Simulation summary

Calculations on the transition state for the gas-phase protolysis reaction W(OH)3F3 + H2O → W(OH)4F2 + HF (singlet path) with ωB97X-D3(BJ) yield an interatomic distance R(W-F) of the cleaving bond of 2.53 Å, a Mayer bond order of the breaking W–F bond of 0.24, an interatomic distance R(H-O) of the cleaving bond of 1.48 Å, a Mayer bond order of the breaking H–O bond of 0.19, a forming W–O bond length of 2.04 Å and a forming-bond W-O Mayer BO of 0.81.